{"formula": "TlBaO2Br", "sg": "Cmcm", "xc": "HSE06", "mean atomic volume [Å3/atom]": 21.4}
{"formula": "KTi4C2O3", "sg": "R-3m", "xc": "r²SCAN", "mean atomic volume [Å3/atom]": 10.9}
{"formula": "Ag2SiSe3", "sg": "Cc", "xc": "HSEsol", "mean atomic volume [Å3/atom]": 23.1}
{"formula": "HfTi2Ni9", "sg": "Cmcm", "xc": "r²SCAN", "net spin moment [μ_B/atom]": 0.00}
{"formula": "MnCoB2", "sg": "P21/m", "xc": "r²SCAN", "crystallographic density Dx [g/cm³]": 7.01, "cohesive energy [eV/atom]": 5.39, "DOS at the Fermi level [per eV per atom]": 0.382}
{"formula": "HBO2", "sg": "Pmn21", "measured": "HBO2 (cubic, P-43n): density = 2.487 g/cm³ (single crystal)", "xc": "HSE06", "calculated direct band gap [eV]": 7.36, "crystallographic density Dx [g/cm³]": 2.76, "decomposition energy ΔEd (compound minus competing phases) [meV/atom]": 532}
{"formula": "YCo2", "sg": "Cmcm", "measured": "YCo2 (amorphous): saturation moment per atom = 1.07 μB (per Co atom, extrapolated to 0 K)", "xc": "PBE", "highest magnetic moment on any atom [Bohr magnetons]": 1.44, "saturation magnetisation μ_0M_s [T]": 0.52, "magnitude of the spin polarisation of the Fermi-level density of states [%]": 52, "lowest energy among non-FM spin configurations, referenced to FM [meV per magnetic atom]": 9}
{"formula": "Cu2P2O7", "sg": "C2/m", "xc": "r²SCAN", "ΔHf [eV/atom]": -1.75}
{"formula": "Ag3Sb", "sg": "Pm-3n", "measured": "Ag3Sb (phase not stated): formation enthalpy = -23 kJ/mol, or -0.0596 eV/atom (298 K)", "xc": "PBEsol", "ΔHf [eV/atom]": 0.09}
{"formula": "NaLi2Fe3O6", "sg": "C2/m", "xc": "r²SCAN", "highest magnetic moment on any atom [Bohr magnetons]": 3.86, "saturation magnetisation μ_0M_s [T]": 0.00, "lowest energy among non-FM spin configurations, referenced to FM [meV per magnetic atom]": -146}
{"formula": "NbMnSi", "sg": "Pnma", "xc": "r²SCAN", "ΔHf [eV/atom]": -0.61}
{"formula": "ScBeSi", "sg": "I41md", "xc": "r²SCAN", "K0 [GPa]": 106}
{"formula": "cubic CoO", "sg": "Fm-3m", "case": "transition: Néel", "measured": "Curie-Weiss temperature = -330 K (fcc magnetic ion lattice)", "xc": "r²SCAN+U fit to orders", "mean-field Néel temperature T_N from energy mapping [K]": 351, "θCW (fit to energies of magnetic configurations) [K]": -198, "width of the magnon spectrum from mapping the energies of magnetic orders onto a spin model [meV]": 68, "magnon velocity from energy mapping [km s⁻¹]": 19.7}
{"formula": "MgMnRh2", "sg": "Fm-3m", "case": "double counting: fixed, kelvin: 600", "xc": "PBEsol+DMFT at 600 K with a fixed double counting, paramagnetic", "charge gap of the paramagnetic DMFT solution [eV]": 0.0, "max. long-lived local moment mz (DMFT, PM phase) [Bohr magnetons]": 3.8, "maximum root-mean-square z component of the instantaneous local moment in DMFT [Bohr magnetons]": 3.92}
{"formula": "CaEuZr2O6", "sg": "Pmn21", "xc": "r²SCAN", "ΔHf [eV/atom]": -3.58}
{"formula": "Bi2MgO6", "sg": "P42/mnm", "xc": "r²SCAN+rVV10", "G [GPa]": 70, "tensile modulus [GPa]": 181}
{"formula": "BiIrSe", "sg": "P213", "xc": "HSE06", "calculated direct band gap [eV]": 1.62}
{"formula": "CeGdRu6C2", "sg": "Fm-3m", "xc": "r²SCAN", "mean atomic volume [Å3/atom]": 14.3}
{"formula": "Sm3Bi", "sg": "Pm-3m", "xc": "PBEsol", "Hubbard-I promotion energy of an f electron into empty conduction states [eV]": 5.2}
{"formula": "NpNH", "sg": "P4/nmm", "xc": "r²SCAN", "crystallographic density Dx [g/cm³]": 10.41, "cohesive energy [eV/atom]": 4.99}
{"formula": "RbBeP", "sg": "P4/nmm", "xc": "r²SCAN+rVV10", "K0 [GPa]": 26}
{"formula": "CsBC2N4", "sg": "I-42d", "xc": "r²SCAN+rVV10", "ΔHf [eV/atom]": -0.41}
{"formula": "ZrTa7NbS", "sg": "P4/nmm", "xc": "PBE", "calculated band-gap energy [eV]": 0.00}
{"formula": "CaRu2SiAs", "sg": "P4/mmm", "xc": "r²SCAN+rVV10", "mean atomic volume [Å3/atom]": 17.3}
{"formula": "RuBe3", "sg": "P63/mmc", "xc": "PBE", "crystallographic density Dx [g/cm³]": 5.69, "decomposition energy ΔEd (compound minus competing phases) [meV/atom]": 12, "cohesive energy [eV/atom]": 4.80, "DOS at the Fermi level [per eV per atom]": 0.29}
{"formula": "Cu2Ni3O8", "sg": "R-3m", "case": "element: Li", "xc": "r²SCAN+U", "average binding energy of interstitial Li [eV/atom]": 4.57, "average Li insertion potential vs. Li metal [V]": 4.57, "ΔV/V0 on Li insertion [%]": 2.6, "number of Li atoms inserted per formula unit": 1, "energy above competing phases after full Li insertion [meV/atom]": 50}
{"formula": "Al3BO6", "sg": "Pmn21", "xc": "r²SCAN+U", "crystallographic density Dx [g/cm³]": 3.73}
{"formula": "TlAuBr2", "sg": "I4/mcm", "xc": "r²SCAN+rVV10", "crystallographic density Dx [g/cm³]": 7.69, "decomposition energy ΔEd (compound minus competing phases) [meV/atom]": 50, "cohesive energy [eV/atom]": 2.80}
{"formula": "ZrZnAl2", "sg": "P4/mmm", "xc": "the RPA on formation and cohesion (on PBEsol's orbitals)", "E_coh (RPA) [eV/atom]": 3.87}
{"formula": "Zr3RhO", "sg": "Cmcm", "xc": "r²SCAN", "ΔHf [eV/atom]": -1.55}
{"formula": "Se2IBr2Cl", "sg": "R3", "xc": "HSE06", "calculated direct band gap [eV]": 2.59}
{"formula": "Li2MnF6", "sg": "I-42d", "xc": "r²SCAN", "ΔHf [eV/atom]": -2.83}